Calculated properties

We ran WC on BiLiBa (space group No. 194) and found that its elastic Debye temperature is 204.0 K.